trirutile ferrous tantalate, in the ferromagnetic phase; r2SCAN meta-GGA; largest spin moment on one atom: 3.667 μB; vs experiment: FeTa2O6 (P42/mnm): ordered moment 4.08 μB (for Fe)
Cd4S3Se (Pmm2, orthorhombic), (001) in-plane biaxial strain of -0.8%; Stillinger-Weber (force field) (remark: without LO-TO splitting); highest zone-center phonon: 378 cm⁻¹
cesium dichloroiodate (R-3m, rhombohedral), shear strain of +3% between the [0001] and [1-100] directions; DFT (PBEsol); energy relative to the unstrained cell: 0.612 meV/atom; shear stress: 0.186 GPa
IrNi3Si4 (Cc, monoclinic); SCAN (remark: doubtful: it includes the strain energy of another functional's geometry); formation energy: -0.59 eV per atom
ditantalum pentoxide (Pmmn, orthorhombic), +1.5% strain applied along the [010] axis; DFT (PBE) (remark: doubtful: the cell may not be fully relaxed); hole mass (harmonic mean over directions): 2.263 m_e; uniaxial stress, positive in tension: 3.268 GPa
AgInPCl (P-6m2); SevenNet-0 (machine-learned potential); formation energy: -0.03 eV per atom
ScIrSi3 (I4mm, tetragonal); MACE-MPA-0 (machine-learned potential); formation energy: -0.64 eV per atom
Zr3Fe4Sb2 (P-62m), at 4.5 GPa; DFT (PBEsol); lattice constant a: 6.499 Å; lattice constant c: 3.907 Å; density: 8.606 g/cm³; mean distance to the nearest neighbour: 2.464 Å; shortest distance from Zr to its first shell of neighbours: 2.431 Å; longest distance from Zr to its first shell of neighbours: 2.431 Å
Y2Sc3N5 (C2/m, monoclinic), -0.8% strain applied along the [100] axis; DFT (PBEsol); volume: 12.4 Å³ per atom
InGa2AlSe6 (R3, rhombohedral), -3% strain applied along the [0001] axis; DFT-LDA; volume: 21.2 Å³ per atom
LaYPt4Si4 (Cmmm, orthorhombic), +1% strain applied along the [100] axis; r2SCAN meta-GGA; lattice constant a: 6.114 Å; lattice constant b: 9.921 Å; lattice constant c: 6.006 Å; density: 10.22 g/cm³; mean distance to the nearest neighbour: 2.584 Å; shortest distance from Pt to its first shell of neighbours: 2.406 Å
FePt2 (P-3m1); rVV10; volume: 15.2 Å³ per atom